First-principles data

| formula | space group | case | method | calculated min. direct gap [eV] |
|---|---|---|---|---|
| PtSn2S5Se | P3m1 | - | HISS | 2.024 |
| BaWSe4 | I41/amd | +1% biaxial strain in the (001) plane | HSE06 hybrid DFT | 1.755 |